Within PET-OMat-S (machine-learned potential), CoCuRu (P3m1, #156) is found to have a volume of 12.5 Å³ per atom.
Au6BiIn5 (R32, #155) (+1.5% uniaxial strain along [1-100]) was studied in PBEsol, where its volume equals 22.5 Å³ per atom.
Ga2GeMn5 (I-4m2, #119) (+2% biaxial strain in the (001) plane) was studied in PBEsol (remark: not the ground state; doubtful: the cells may be in different spin or electronic states, so their differences needn't come from the stated change), where its volume equals 12.4 Å³ per atom.
Pb2FeTaO6 (P4/mmm) (-2.4% biaxial strain in the (110) plane) was studied in r2SCAN (remark: not the ground state), where its volume equals 12.5 Å³ per atom.